1. Ge-I, substitutional Ga neighboring substitutional P, at the measured lattice, charge 0, atom: Ga with 1 P at 2.41 Å and 3 Ge at 2.43 to 2.44 Å, part of the defect: r2SCAN Bader charge of Ga (ground state) 0.46 e
2. zinc-blende GaAs, substitutional Mg impurity at the Ga site neighboring a substitutional Se impurity at the As site, charge state 0: r2SCAN Bader charge of Ga (mean over 3 atoms 3.1 Å from the defect's centre) 0.72 e, Bader charge of As (mean over 3 atoms 3.2 Å from the defect's centre) -0.94 e, Bader charge of As (mean over 5 atoms 4.2 Å from the defect's centre) -0.67 e, Bader charge of As (mean over 3 atoms 5.0 Å from the defect's centre) -0.66 e, Bader charge of Ga (mean over 2 atoms 5.1 Å from the defect's centre) 0.67 e
3. beta-Ga2O3 (010) (clean surface), surface Ga atom (bonded to 3 O, and to N of the adsorbate; 0.2 Å below the adsorbate-free surface's top heavy atom; one of 3 alike) beside intact adsorbed Hf(NMe2)4, surface coverage 0.73 nm⁻²: r2SCAN on r2SCAN+rVV10 geometries (remark: the surface is metastable, as it has a lower form; partly dissociated, with a bond stretched by over 18%; a bond of the surface opens) Bader charge of Ga (ground state) 1.82 e, Bader charge of Ga (with the core hole, counting its charge) 2.15 e, range of the initial-state Ga 2p3/2 shifts over the like atoms (highest less lowest) 0.40 eV
4. clean GaN(10-10) surface, surface Ga atom (bonded to 3 N, and to F of the adsorbate; 0.1 Å below the adsorbate-free surface's top heavy atom; one of 2 alike) beside the adsorbed product of the step WF6 → WF5* + F*, surface coverage 1.01 nm⁻²: r2SCAN on r2SCAN+rVV10 geometries (remark: the product may have lower forms) Bader charge of Ga (ground state) 1.66 e, Bader charge of Ga (with the core hole, counting its charge) 1.98 e, range of the initial-state Ga 2p3/2 shifts over the like atoms (highest less lowest) 0.18 eV
5. amorphous W36Si14N50 with one W atom replaced by Ga, mean of the per-site values: r2SCAN (remark: a learned potential made the glass) Bader charge of Ga 0.99 e, Bader volume of Ga 11.7 Å³, magnetic moment of Ga 0 μB, distance from Ga to its nearest atom 1.98 Å
6. β-Si3N4(0001) (6.0 OH/nm², 6.0 NH/nm²), Ga atom (bonded to 3 C, and to O of the surface) of intact adsorbed GaEt3, surface coverage 0.67 nm⁻²: r2SCAN on r2SCAN+rVV10 geometries (remark: the surface is metastable, as it has a lower form) Bader charge of Ga (ground state) 1.28 e, Bader charge of Ga (with the core hole, counting its charge) 1.54 e, adsorbate's gain of Bader electrons with the core hole (which overstates the charge transfer) 0.10
7. amorphous InGaZnO4 with 6.9 OH per nm², surface Ga atom (bonded to 3 O, and to N of the adsorbate; 1.1 Å below the adsorbate-free surface's top heavy atom) beside reacted SiH2(NEt2)2 (turned into C8H23N2Si (with H from the slab, on Ga and O)), coverage 0.43 per nm²: r2SCAN on r2SCAN+rVV10 geometries (remark: one small patch, and a learned potential made the glass; the surface is metastable, as it has a lower form; other products may be lower) Bader charge of Ga (ground state) 1.85 e, Bader charge of Ga (with the core hole, counting its charge) 2.22 e
8. Ti2AlN [P63/mmc], Ga on N's site: r2SCAN Bader charge of Ga -1.38 e, magnetic moment of Ga 0 μB, relaxation volume 19.2 Å³, shortest Ga-Ti distance 2.32 Å